Computed values

ilmenite-type CaSnO3(01-12) with a hexagonal HfB2(0001) overlayer, lattice match 2 | r2SCAN+rVV10 with HSE06 band edges (remark: this method failed a lab check: a barrier's change between two metals on one substrate) | electron barrier height 0.921 eV | hole barrier height 3.88 eV
GaN–Al0.5Si0.5O0.39N0.91 interface | r2SCAN with hybrid band edges (remark: a learned potential made the glass) | valence-band offset ΔE_v (barrier for holes from GaN into Al0.5Si0.5O0.39N0.91) -0.490 eV
film of wolframite InNbO4(110) on tetragonal CuAlS2(110) | r2SCAN+rVV10 | W_sep 1.33 J m-2 | closest atomic contact across the interface 1.78 Å | interfacial dipole shift -0.763 eV
rock-salt LiF(100)/cubic MgS(100) | r2SCAN+rVV10 with HSE06 band edges | valence-band edge of LiF above that of MgS -4.20 eV | conduction-band edge of LiF above that of MgS 3.81 eV
F-43m GaAs(110) on P21/c Ca3WO6(010) | r2SCAN+rVV10 with HSE06 band edges | valence-band edge of GaAs above that of Ca3WO6 3.44 eV | conduction-band edge of GaAs above that of Ca3WO6 0.122 eV
orthorhombic YCuS2(100)/cubic PbS(100) | r2SCAN+rVV10 with HSE06 band edges | valence-band edge of YCuS2 above that of PbS -1.05 eV | conduction-band edge of YCuS2 above that of PbS 1.16 eV
film of fcc Au(111) on orthorhombic ScAlO3(110) | r2SCAN+rVV10 (remark: this method failed a lab check: work of separation) | W_sep 0.777 J m-2
α-BiNbO4(010)/trigonal Si3N4(10-10) | r2SCAN+rVV10 with HSE06 band edges | valence-band edge of BiNbO4 above that of Si3N4 -1.03 eV | conduction-band edge of BiNbO4 above that of Si3N4 -3.04 eV
Sn2HgMgP4 in I-4 | r2SCAN | effective electron mass m_n* in the direction of lowest mass 0.10 mₑ | m*_e along the heaviest axis 0.11 mₑ | energy separation to the next conduction band at the CBM 1.04 eV | minimum interband spacing to the next-higher band over near-edge electron states 0.96 eV | energy of the lowest opposite-spin conduction state above the conduction band minimum 0.00 eV | smallest principal effective mass of holes 0.53 mₑ
cubic InSb(110)/tetragonal Sr3SiO5(101) | r2SCAN+rVV10 with HSE06 band edges | valence-band edge of InSb above that of Sr3SiO5 3.02 eV | conduction-band edge of InSb above that of Sr3SiO5 -2.50 eV
Cd(0001)/GaSe monolayer junction | r2SCAN+rVV10 | work of separation without relaxation 0.338 J m-2 | vertical distance between the monolayer and the surface 3.42 Å | WF of the contact 3.88 eV | vacuum-level shift ΔE_vac upon sheet adsorption -0.0441 eV
monoclinic SrNb2O6(010)/cubic Li2S(110) | r2SCAN+rVV10 with HSE06 band edges | valence-band edge of SrNb2O6 above that of Li2S -1.76 eV | conduction-band edge of SrNb2O6 above that of Li2S -1.57 eV